DFT results

- Al$_{2}$O$_{3}$ (R$\bar{3}$c, No. 167), corundum-type structure, in tension along [10-11], other stresses relaxed: DFT-r2SCAN length of the most stretched Al–O bond at 0% tensile strain 1.967 Å, length of the most stretched Al–O bond at 1% tensile strain 1.984 Å, length of the most stretched Al–O bond at 2.5% tensile strain 2.010 Å, length of the most stretched Al–O bond at 5% tensile strain 2.064 Å, length of the most stretched Al–O bond at 7.5% tensile strain 2.126 Å, length of the most stretched Al–O bond at 10% tensile strain 2.209 Å